DFT results

Mo3Se4 (R-3) was studied in r2SCAN meta-GGA, where its rigidity modulus equals 21 GPa and its elastic modulus equals 51 GPa.
Within r2SCAN+rVV10, AgCuGeTe3 (P21/m) is found to have a formation enthalpy of -0.01 eV atom⁻¹.